First-principles data

Compound; Symmetry; System; Functional; Result
BaRuO4Cl; P-1; -; r2SCAN; "hole effective mass mh* at 14° to the [011] axis 5.6 m_0; hole effective mass mh* at 13° to the [01−1] axis 15 m_0; hole effective mass at 3° from the normal to the bc plane 50 m_0"
ZrCrP; Pnma; -; r2SCAN; net spin moment 0.00 Bohr magnetons per atom
SmIr2B2; Fddd; -; r2SCAN; (ρλ)_max (worst transport axis) 21.4 ×10⁻¹⁶ Ω m²
MgGaAlF6; P312; -; r2SCAN; VB1–VB2 splitting 2.59 eV
ScPdSn4; I4/mcm; -; r2SCAN; "Drude plasma frequency 3.70 eV; rms band velocity at the Fermi level 5.57 ×10⁵ m/s; electrical resistivity times electron MFP 21.9 ×10⁻¹⁶ Ω m²; minimum plasma frequency 3.62 eV; maximum plasma frequency 3.84 eV; resistivity–mean free path product along the best axis 21.7 ×10⁻¹⁶ Ω m²"
Na3La2NpTe6; C2/m; Mössbauer hyperfine parameters of 237Np; r2SCAN+rVV10; neptunium isomer shift referenced to NpAl2 25 mm/s
RbCuWS4; P2_1/m; -; r2SCAN+rVV10 shifted to the HSE06 gap; "long-wavelength index of refraction 2.38; clamped-ion dielectric permittivity ε(∞) 5.66; index of refraction at 589 nm 2.61; birefringence in the long-wavelength limit 0.277; birefringence at a wavelength of 589 nm 0.358; photon energy at which the direct absorption coefficient reaches 1 μm⁻¹ 2.68 eV"
C2H2F3NO; P2_12_12_1; -; HSE06; "calculated minimum direct band gap 6.79 eV; calculated Eg (with SOC) 6.77 eV"
ScPd9Zn2; P4/mmm; -; r2SCAN; "Sc 3d PDOS at EF (states/eV/Sc atom) 0.55; Pd 4d PDOS at EF (states/eV/Pd atom) 0.98; Zn 3d PDOS at EF (states/eV/Zn atom) 0.017"
Sc3S4; C2/m; -; r2SCAN; "lightness (L*) 48; redness (a*) -1; CIELAB b* (+ yellow, − blue) -12; C* (CIELAB color) 12"
Na3U2TaN6; C2/m; -; HSE06; calculated band gap 2.33 eV
AgSnSiSe4; I-4; -; r2SCAN+rVV10; ΔEf -0.30 eV atom⁻¹
SrCuNb2O6F; I-4m2; -; r2SCAN shifted to the HSE06 gap; "n⊥c (λ = 589 nm) 2.17; refractive index along the c axis at 589 nm 2.35"
C11H9ClO4; P21; -; r2SCAN+SOC; "magnitude of the valence-band spin splitting 0.00 meV; conduction band spin-splitting energy 0.00 meV"
La2AuGa; Amm2; -; r2SCAN; N(EF) with SOC 0.79 per eV per atom
Sr2CeThN4; P2/m; -; r2SCAN; "E above hull 5 meV atom⁻¹; E_coh 5.54 eV atom⁻¹; crystal density 7.06 g/cm³; ΔHf (incl. SOC) -1.466 eV atom⁻¹"
BiScIrO6; P-31c; -; r2SCAN; mean local plus induced spin moment per Ir atom 2.62 μ_B
CsLiSi2O5; P2_1; -; HSE06; "calculated minimum direct band gap 6.74 eV; calculated Eg (with SOC) 6.64 eV"
SrPb5Se6; C2/m; -; r2SCAN+rVV10; "E above hull 7 meV atom⁻¹; E_coh 3.76 eV atom⁻¹; crystal density 7.56 g/cm³; ΔHf (incl. SOC) -0.859 eV atom⁻¹"
Ag2CuF6; P21/c; -; HSE06; calculated Eg (one spin channel) 5.25 eV
MnCuSb2; Amm2; -; r2SCAN; "spectral width of the hyperbolic regime 0.00 eV; mean imaginary part of the interband dielectric function from 800 to 2500 nm 37"
CuVTe2; P2_1/m; -; r2SCAN; "copper site moment -0.04 μ_B; vanadium site moment 2.08 μ_B"
La2Ir3Sn; R-3m; -; r2SCAN; "reflectivity for light of wavelength 450 nm 51 %; reflectivity for light of wavelength 550 nm 52 %; reflectivity for light of wavelength 633 nm 56 %; reflectivity for light of wavelength 650 nm 57 %"
AgAlSiSe4; I-4; -; r2SCAN+rVV10; "shear modulus of elasticity 20.3 GPa; Young's modulus E 52.4 GPa; Poisson's ratio 0.29; crystal density 4.70 g/cm³; bulk modulus (K) 41.2 GPa; universal anisotropy 1.2"